## ThMn₂Si₂ (space group I4/mmm)
r²SCAN results
sizes of spin moments (with spin-orbit coupling, Mn): 3.35 μB

## La₂SnO₅ (space group Pbam)
r²SCAN shifted to the HSE06 gap results
onset of direct absorption at 1 per μm: 3.90 eV
calculated onset above band gap: 0.13 eV
onset of direct absorption at 10 per μm: 5.41 eV
direct absorption at 589 nm: 0.00 per μm
efficiency of an ideal solar cell 0.5 μm thick by direct absorption: 0.1 %

## TiNb (space group Pmma)
r²SCAN results
resistivity times mean free path along worst axis: 28.5 ×10⁻¹⁶ Ω m²

## FeIrCuGa (space group F4̄3m)
r²SCAN results
electrons per atom (filled shells, Fe 3d): 6.6
band centre from the Fermi level (filled shells, Fe 3d): -3.27 eV
electrons per atom (filled shells, Ir 5d): 8.2
band centre from the Fermi level (filled shells, Ir 5d): -3.24 eV
electrons per atom (filled shells, Cu 3d): 9.7
band centre from the Fermi level (filled shells, Cu 3d): -3.31 eV